MnNi2Zn [Fm-3m], (110) surface, 4.0 Å film
functional: HISS
remark: doubtful
spin polarisation near the Fermi level: 4.38 %

HfMnIr2 [Fm-3m]
functional: DFT-r2SCAN
spin polarisation near the Fermi level: 44.69 %
largest spin moment on one atom: 4.156 μB

half-Heusler DyPdBi
functional: DFT-r2SCAN
spin polarisation near the Fermi level: -89.79 %

PdAu4In, (100) film, about 9 Å thick (on the ordered crystal's own axes), with Ni for the outermost Au
functional: DFT-r2SCAN
spin polarisation near the Fermi level: -34.31 %
largest spin moment on one atom: 0.744 μB

Ba3FeRuO8 [R3m]
functional: MS-B86bl
spin polarisation near the Fermi level: 1.45 %
largest spin moment on one atom: 2.885 μB

NiCu3Al2 [P3m1], silicon-on-aluminum substitution (site 3 of 4), 25% Si-doped
functional: DFT-HSE06
spin polarisation near the Fermi level: -0.96 %
largest spin moment on one atom: 1.215 μB

Fe4PtNi3 [R3m], (11-20) facet, t_film = 3.8 Å
functional: DFT-r2SCAN
remark: doubtful
spin polarisation near the Fermi level: -56.55 %

Ti4TaFe5 [P4/mmm], (110) surface, 8.3 Å film
functional: DFT-PBEsol
remark: doubtful
spin polarisation near the Fermi level: -6.02 %
largest spin moment on one atom: 0.312 μB

1T-SiTe2, manganese-on-silicon substitution, 1 in every 9 substituted
functional: rVV10
spin polarisation near the Fermi level: -2.93 %
largest spin moment on one atom: 2.806 μB

Sc4CoCu3 [P4/mmm], (110) facet, t_film = 8.9 Å
functional: DFT-HSE06
spin polarisation near the Fermi level: -1.21 %
largest spin moment on one atom: 1.613 μB

TaFeB4 [P6/mmm], (11-20) facet, t_film = 4.6 Å
functional: DFT-r2SCAN
spin polarisation near the Fermi level: -2.19 %
largest spin moment on one atom: 2.092 μB

VSn2TaSe8 [P2/m], Te substituting for Se (next to 1 Sn and 2 Ta), 1 in 16
functional: DFT (LDA)
remark: doubtful: the cells may differ in a second way, such as a distortion that only some of them made, so their differences needn't come from the stated change
spin polarisation near the Fermi level: 26.91 %
net spin moment of the cell: 1.455 μB
largest spin moment on one atom: 0.991 μB